## low-density amorphous SiO₂, one Ar atom
r2SCAN on r2SCAN+rVV10 geometries results
remark: not checked against measurements; the glass is a bond-switching model; in some cells the top is approximate, as no saddle converged
median permeation barrier over 5 cells (highest point on the lowest-barrier path through the glass, relative to the free gas): 0.19 eV
median diffusion activation energy ED (5 cells, maximum along the most favourable pathway through the glass, measured from the most stable site): 0.29 eV